Calculated properties

thermal ALD of MoSi2 on Si-terminated hexagonal MoSi2(10-11) from Mo(CO)6, then SiH3Cl, doses: 10 Pa for 2 s then 100 Pa for 10 s, with 5 s purges by a mean-field microkinetic model on r²SCAN+rVV10//rev-vdW-DF2 (worse than guessing on published processes) (remark: this model missed its lab check; the model has no sink for the precursor's carbon, so any that stays limits growth; no growth of MoSi2; that may be false, as this functional puts deposition too far uphill) => net Mo loading per cycle at T = 100 °C 0.00 atoms/nm², net Si loading per cycle at T = 100 °C 0.00 atoms/nm², net Mo loading per cycle at T = 200 °C 0.00 atoms/nm², net Si loading per cycle at T = 200 °C 0.00 atoms/nm², net Mo loading per cycle at T = 300 °C 0.00 atoms/nm², net Si loading per cycle at T = 300 °C 0.00 atoms/nm²
thermal ALD of Mo on Mo(321) from Mo(CH2CHCH2)Cp(CO)2, then H2O, doses: 10 Pa for 2 s then 100 Pa for 10 s, with 5 s purges by a mean-field microkinetic model on r²SCAN+rVV10//rev-vdW-DF2 (worse than guessing on published processes) (remark: this model missed its lab check; every site acts as a step edge in the model; the precursor already loosens a ligand as it lands; the model has no sink for the precursor's carbon, so any that stays limits growth; saturation is unsure, as dense layers rebuild the surface; self-limited growth) => net Mo loading per cycle at T = 400 °C 2.5 atoms/nm²